Within PET-MAD-S 1.6 (machine-learned potential), SrZn2AgGa [I4mm, #107] is found to have a C44 of 23.32 GPa, a VRH Poisson's ratio of 0.332, a longitudinal acoustic velocity (polycrystalline average) of 3.696 km/s, a transverse wave speed cT in a polycrystalline solid of 1.852 km/s and a Debye temperature ΘD from the average sound velocity of 224.4 K.
Within DFT-HSE06, Hg5S2SeTe2 [R3m] is found to have an E_f of -0.2 eV atom⁻¹.